Computed values

Within rVV10, rhombohedral Nb3WS8 in R-3m is found to have a mean atomic volume of 19.9 Å³/atom.
Within MS-PBEl, orthorhombic Mg2CdS2Se in Cmc2_1 is found to have a mean atomic volume of 25.2 Å³/atom.
tetragonal ZnCdS2 in P-4m2 was studied in LDA, where its mean atomic volume equals 21.4 Å³/atom.
orthorhombic BeMg3Se2Te2 in Pmm2 was studied in TM, where its mean atomic volume equals 26.6 Å³/atom.
WIr2Cu in I4/mmm was studied in BEEF-vdW, where its mean atomic volume equals 14.4 Å³/atom.
rhombohedral Nb2Mo3 in R-3m (P = 6 GPa) was studied in HSE06, where its mean atomic volume equals 15.9 Å³/atom.
rhombohedral LaTlS2 in R3m was studied in SCAN0, where its mean atomic volume equals 29.4 Å³/atom.
Within SCAN, cubic RuCuAl6 in Fm-3m is found to have a mean atomic volume of 14.1 Å³/atom.